First-principles data

At the HSE06 on r²SCAN+rVV10 geometries level, GaN (wurtzite), Zr content 12.5% of cation sites, compensating cation vacancies 4.17% of cation sites (σ = 0, single SQS configuration, Ga40Zr6N48) (remark: this method missed its lab check) shows a theoretical energy band gap (counting any defect levels) of 2.85 eV. At the DD-PBE0 level, substitutional F at the O site in a-InGaZnO with In:Ga:Zn = 4:2:3 (oxygen position formerly bound to one gallium (1.85 Å) and two indium atoms (2.09, 2.14 Å)) (remark: a learned potential made the glass; not checked against measurements; one site in one model) shows a transition level (+/-) below Ec of -0.31 eV. At the binary-encounter-Bethe (BEB) theory on Hartree-Fock orbitals with an ωB97M-V threshold level, gaseous TaBr2 (name: tantalum dibromide) (remark: not checked against measurements; Hartree-Fock's electronic state may differ from DFT's; a ground state's spin is unsure) shows a Maxwell-averaged electron ionisation rate coefficient ⟨σv⟩ at Te = 2 eV of 9.2e-16 m³/s, a Maxwell-averaged electron ionisation rate coefficient ⟨σv⟩ at Te = 3 eV of 5.6e-15 m³/s, a Maxwell-averaged electron ionisation rate coefficient ⟨σv⟩ at Te = 5 eV of 2.9e-14 m³/s and a Maxwell-averaged electron ionisation rate coefficient ⟨σv⟩ at Te = 10 eV of 1.2e-13 m³/s. According to BEEF-vdW on rescaled rev-vdW-DF2 geometries, the IrAl(110) slab with one H atom substituted at the Ir site 2.3 Å below its Al/Ir-terminated surface (H sits at the side of the vacancy, whose formation is included) (remark: the same calculation in rev-vdW-DF2 missed its lab check on pure metals) has a substitution energy (H taken from gaseous ½ H2, Ir returned to solid Ir) of 1.89 eV and a solute segregation energy (zero at the corresponding site 4.4 Å deep, negative where this site is more stable) of -0.32 eV. At the harmonic transition-state theory on rev-vdW-DF2 level, the reaction Ni(CH2CHCH2)(Cp)* + H* → Ni(CH2CHCH2)* + CpH* on Ni/Si-terminated NiSi(111) (remark: this method missed its lab check on barriers; the path may rise further; the barrier may be far too high, as the path may not begin at the reactant's lowest pose; only an estimate, as no saddle converged) shows a 200 °C forward rate constant per site at unit coverages, log10(k/s⁻¹) of -4.0, a 300 °C forward rate constant per site at unit coverages, log10(k/s⁻¹) of -1.0, a 400 °C forward rate constant per site at unit coverages, log10(k/s⁻¹) of 1.1 and a log10 of the reverse reaction rate per site in s⁻¹ at unit coverages and 300 °C of -16.4. According to rev-vdW-DF2, Ti(N(CH3)2)3 adsorbed on Si-terminated TiSi(210) (axes b < c < a) (remark: this method missed its lab check) has a formation energy relative to Ti(s), CH4(g), NH3(g) and H2(g) of 1.94 eV. According to r²SCAN+rVV10, SiH4/r-TiO2(110) (clean) (not dissociated, surface concentration 0.87E14 cm-2) (remark: not checked against measurements; depends on the slab's thickness; at best metastable, as a reacted form is lower in r2SCAN+rVV10) has an electronic adsorption energy ΔE_ads, exothermic negative of -0.48 eV. According to B3LYP-D4/C-PCM, the first transition state in the aqueous cleavage of the Si-O bond of Si(CH3)(OH)2-OH (a cluster model of a low-k organosilicate) by F⁻ (3 further explicit waters, etchant at 1 mol/L, associative path; at this point: Si-F forms) has a r(Si–O_leaving) of 1.697 Å, a magnitude of the imaginary wavenumber of 163 cm^-1, a length of the partially formed Si-F bond of 2.274 Å and an entering group–reaction centre–leaving group angle of 175 deg.